DFT results

1. gas-phase reaction Ir(Me-amd)(cod) + NH3 → Ir(NH2)(cod) + HMe-amd, Me-amd: N,N'-dimethylacetamidinato, cod: 1,5-cyclooctadiene: r2SCAN-D4//PBE0-D3(BJ) (remark: not checked against measurements; a species has a lower, rearranged form) reaction enthalpy ΔH$_r$ at T = 298 K 149.1 kJ mol⁻¹
2. the gas-phase reaction GaH2(OMe) → GaH + MeOH: PBE0-D3(BJ) (remark: not checked against measurements) reaction enthalpy ΔH$_r$ at T = 298 K 126.7 kJ mol⁻¹, entropy of reaction at 298 K and 1 bar 135 J/(mol K)